Computed values

formula & system & method & remark & result \\
\hline
a-SiO$_2$ with CH$_3$ bonded to surface Si at 4.1 groups/nm² & C atom (in C5H2F6O2; bonded to 3 F and C; one of 2 alike) of reacted hexafluoroacetylacetone (enol) (turned into C6H5F6O2 (with CH3 from the slab, on Si)), adsorption density 0.69 nm⁻² & r²SCAN ΔSCF on r²SCAN+rVV10 geometries & not checked against measurements; one small patch, and a learned potential made the glass; other products may be lower & ΔE$_B$(C 1s) relative to the free Hhfac molecule's C bonded to 3 F and C (non-H neighbours at 1.34, 1.34, 1.34 and 1.52 Å) -1.71 eV; initial-state part of the C 1s shift (relative to C bonded to 3 F and C in gaseous Hhfac, 1.34, 1.34, 1.34 and 1.52 Å from its heavy neighbours) -0.92 eV; final-state (screening) part of the C 1s shift (relative to C bonded to 3 F and C in gaseous Hhfac, 1.34, 1.34, 1.34 and 1.52 Å from its heavy neighbours) -0.79 eV \\
bare NiSi (010) substrate (Pnma axes, b < a, c) & C atom (bonded to 3 H and C; one of 3 alike) of intact adsorbed GaEt3, adsorption density 0.89 nm⁻² & r²SCAN ΔSCF on r²SCAN+rVV10 geometries & not checked against measurements; the thin slab distorts; the surface is metastable, as it has a lower form; partly dissociated, with a bond stretched by over 18%; at best metastable, as a reacted form is lower & C 1s core-level shift vs. C bonded to 3 H and C in gaseous TEGa (adsorbate-free surface work function added) -1.48 eV; initial-state part of the C 1s shift (relative to C bonded to 3 H and C in gaseous GaEt3, after adding the adsorbate-free surface's work function) 0.60 eV; final-state (screening) part of the C 1s shift (relative to C bonded to 3 H and C in gaseous GaEt3, after adding the adsorbate-free surface's work function) -2.08 eV \\
amorphous Al2O3 with 7.2 OH per nm² & C atom (in a molecule with no bond to the surface; bonded to 2 C and S) of intact adsorbed PhSH, coverage 0.90 per nm² & PBEsol ΔSCF on r²SCAN+rVV10 geometries & not checked against measurements; one small patch, and a learned potential made the glass; the surface is metastable, as it has a lower form & core-level C 1s binding-energy shift (relative to C bonded to 2 C and S in gaseous PhSH) -0.22 eV \\
bare W(110) & C atom (in C6H15NSi; bonded to 3 H and C; one of 3 alike) of reacted SiH3(NiPr2) (split into C6H16NSi (on W) and H (on W)), coverage 0.88 per nm² & r²SCAN ΔSCF on r²SCAN+rVV10 geometries & not checked against measurements; other products may be lower; the hole is probably overscreened in this small cell; a charge-transfer final state, so the main line may lie higher & chemical shift of the carbon 1s binding energy relative to C with 3 H and one C as neighbours in SiH$_3$(NiPr$_2$) vapour after adding the work function of the surface without adsorbate -0.24 eV; final-state contribution to the C 1s core-level shift relative to C bonded to 3 H and C in gas-phase SiH$_3$(NiPr$_2$) after adding the work function of the adsorbate-free surface -1.55 eV \\